DFT results

Compound  System  Method  Remark  Sn 3d5/2 XPS binding energy referred to the vacuum level of the surface before adsorption and calibrated to a single measured peak [eV]
α-cristobalite SiO2(101) with 4.9 single silanols per nm²  Sn atom (in C6H20HfN3O3Sn; bonded to O and 3 N) of the adsorbed product of the step Hf-O-H* + Sn(NMe2)4 → Hf-O-Sn(NMe2)3* + HNMe2 (earlier: HfCl4 binds at O-H and loses Cl as HCl, then H2O replaces the grafted group's Cl with OH, releasing HCl (three times)), coverage 0.61 per nm²  r2SCAN ΔSCF on r2SCAN+rVV10 geometries  its lab check passed, but had no case like this; its calibration, in a metal, may not carry over; the product may have lower forms  492.39